DFT results

## WS2 (tungsten(IV) sulfide), neutral V_W center in a sheet, supercell size: 36 atoms
HSE06@PBE results
ionization energy: 6.11 eV

## cubic SrF2 in Fm-3m, (111) surface, 6.8 Å film
PBE results
ionization energy: 7.64 eV
experiment: SrF2 (Fm-3m): ionisation energy = 10.96 eV (printed as work function, Fermi energy plus half the gap)

## orthorhombic Na4AgCl5(1 0 0) surface in Immm, no. 71, film thickness 8.0 Å
PBE+D3 results
ionization energy: 5.64 eV

## corundum-type diindium trioxide(0001) surface, film thickness 12.1 Å
revPBE results
ionization energy: 6.20 eV
experiment: In2O3 (Ia-3): ionisation energy = 8.15 eV

## tetragonal Ge2CO2 in I-4m2, no. 119, ultrathin sheet, 3 monolayers
PBEsol+D3(BJ) results
ionization energy: 7.44 eV

## rhombohedral In3Ga2AsSb4(11-20) surface in R3m, no. 160, film thickness 4.5 Å
revPBE+D3(BJ) results
ionization energy: 4.70 eV

## orthorhombic In2AlNAs2(1 0 0) surface in Imm2, no. 44, film thickness 7.7 Å
r2SCAN results
ionization energy: 4.99 eV

## rhombohedral MgS2(11-20) surface in R-3m, no. 166, film thickness 4.0 Å
r2SCAN results
ionization energy: 5.91 eV

## Bi2Sb2SeS3Te2, ultrathin sheet
PBEsol results
ionization energy: 5.87 eV

## ilmenite zinc tin trioxide(0001) surface, film thickness 4.7 Å
PBEsol results
ionization energy: 6.79 eV

## B4 magnesium monoxide(10-10) surface, film thickness 5.7 Å
PBEsol results
ionization energy: 5.62 eV
experiment: MgO (Fm-3m): ionisation energy = 6.7 eV (MIES)

## norsethite BaMgC2O6(11-20) surface in R-3m, no. 166, film thickness 7.5 Å
r2SCAN results
ionization energy: 6.75 eV

## tetragonal PbSnO2 in P4/nmm, no. 129, ultrathin sheet, 4 monolayers
r2SCAN+rVV10 results
ionization energy: 3.42 eV

## monoclinic SiO2 (silicon(IV) oxide) in P21, no. 4, (1 0 0) surface plane, film thickness 13.1 Å
HSE06@PBE results
ionization energy: 7.83 eV
experiment: SiO2 (amorphous): ionisation energy = 9.4 eV

## SnGeSeTe in Pm, sheet, 1 layer
PBE0@PBE results
remark: doubtful
ionization energy: 5.21 eV

## orthorhombic AlTaO4 (aluminum orthotantalate) in Pbcn, no. 60, (0 1 0) surface plane, film thickness 11.3 Å
PBEsol results
ionization energy: 7.09 eV

## monoclinic SnPtS4 in P2/m, no. 10, ultrathin sheet, 2 monolayers
r2SCAN+rVV10 results
ionization energy: 6.38 eV

## α-trilithium nitride(10-10) surface, film thickness 18.8 Å
PBEsol results
remark: doubtful: the cell may not be fully relaxed
ionization energy: 2.77 eV

## orthorhombic CsI3 (caesium triiodide) in Pnma, no. 62, (0 0 1) surface plane, film thickness 15.7 Å
MS2 results
ionization energy: 6.34 eV

## rhombohedral Sn5SSe4(11-20) surface in R-3m, no. 166, film thickness 8.4 Å
PBEsol results
ionization energy: 4.55 eV

## Tl2CdSnTe4 in I-42m, (100) surface, 4.3 Å film
PBE results
ionization energy: 5.16 eV

## orthorhombic SrCl2 (strontium dichloride) in Pnnm, no. 58, (0 1 0) surface plane, film thickness 13.3 Å
PBEsol results
ionization energy: 7.53 eV

## CsCl-type caesium iodide(1 1 0) surface, film thickness 9.9 Å
PBE results
ionization energy: 4.90 eV
experiment: CsI (Pm-3m): ionisation energy = 6.4 eV (photoemission threshold)

## monoclinic Bi3SbS2Te4(0 1 0) surface in Cm, no. 8, film thickness 8.5 Å
PBEsol results
ionization energy: 4.62 eV